Computed values

Germanium substituting for silicon complexed with hafnium substituting for silicon in α-quartz silica (P3₂21) (q = -1, S = 1/2, approximately C1 symmetry) was studied in DD-PBE0 on HSE06 geometries (remark: a lower, rearranged state exists), where its combined contribution of all germanium atoms to the net spin magnetisation equals 0.56 electrons, its combined contribution of all hafnium atoms to the net spin magnetisation equals 0.00 electrons, its combined contribution of all oxygen atoms to the net spin magnetisation equals 0.43 electrons and its combined contribution of all silicon atoms to the net spin magnetisation equals 0.02 electrons.